- two-atom system of uncharged He and Be in free space, b = 0 trajectory on the lowest electronic state found, as a function of relative translational energy: scalar-relativistic Hartree-Fock (remark: not checked against measurements) distance of closest approach at 1000 eV 0.0790 Å
- two-atom system of uncharged Na and Hf in free space, b = 0 trajectory on the lowest electronic state found, as a function of relative translational energy: scalar-relativistic PBE0 (remark: not checked against measurements; lacks spin-orbit coupling, which matters here) distance of closest approach at 1 eV 2.288 Å, distance of closest approach at 3 eV 1.946 Å, distance of closest approach at 10 eV 1.577 Å, distance of closest approach at 30 eV 1.285 Å, distance of closest approach at 100 eV 0.979 Å
- an isolated pair of neutral P and Zr atoms, lowest electronic state found, head-on collision, by centre-of-mass energy: scalar-relativistic PBE0 (remark: not checked against measurements) distance of closest approach at 1 eV 1.712 Å, distance of closest approach at 3 eV 1.652 Å, distance of closest approach at 10 eV 1.508 Å, distance of closest approach at 30 eV 1.294 Å, distance of closest approach at 100 eV 1.028 Å, distance of closest approach at 300 eV 0.771 Å
- two-atom system of uncharged As and Y in free space, b = 0 trajectory on the lowest electronic state found, as a function of relative translational energy: scalar-relativistic LDA (remark: not checked against measurements) distance of closest approach at 1 eV 1.848 Å, distance of closest approach at 3 eV 1.777 Å, distance of closest approach at 10 eV 1.612 Å, distance of closest approach at 30 eV 1.387 Å, distance of closest approach at 100 eV 1.106 Å, distance of closest approach at 300 eV 0.848 Å
- two-atom system of uncharged Sc and In in free space, b = 0 trajectory on the lowest electronic state found, as a function of relative translational energy: scalar-relativistic CCSD(T) (remark: not checked against measurements) distance of closest approach at 1 eV 2.225 Å, distance of closest approach at 10 eV 1.724 Å, distance of closest approach at 30 eV 1.430 Å, distance of closest approach at 100 eV 1.106 Å, distance of closest approach at 300 eV 0.837 Å, distance of closest approach at 1000 eV 0.603 Å
- two-atom system of uncharged C and Br in free space, b = 0 trajectory on the lowest electronic state found, as a function of relative translational energy: scalar-relativistic LDA (remark: not checked against measurements) distance of closest approach at 1000 eV 0.380 Å, distance of closest approach at 3000 eV 0.2334 Å
- two-atom system of uncharged Be and Pb in free space, b = 0 trajectory on the lowest electronic state found, as a function of relative translational energy: scalar-relativistic Hartree-Fock (remark: not checked against measurements) distance of closest approach at 300 eV 0.624 Å, distance of closest approach at 1000 eV 0.4069 Å, distance of closest approach at 3000 eV 0.2598 Å
- two-atom system of uncharged Be and Ca in free space, b = 0 trajectory on the lowest electronic state found, as a function of relative translational energy: scalar-relativistic Hartree-Fock (remark: not checked against measurements) distance of closest approach at 1 eV 2.341 Å, distance of closest approach at 3 eV 1.902 Å, distance of closest approach at 10 eV 1.337 Å, distance of closest approach at 30 eV 1.002 Å, distance of closest approach at 100 eV 0.710 Å, distance of closest approach at 300 eV 0.4627 Å